formula & space group & case & functional & remark & E_f(q = 0, EF = E_VBM) [eV] \\
\hline
3C-SiC & F-43m & interstitial Na, in the growth that favours it most, with chemical potentials relative to the elements of 0 eV for Na & r2SCAN with HSE06 band edges + a hydrogenic model with r2SCAN's band mass & a lower state may be missing; not checked against measurements & 7.39 \\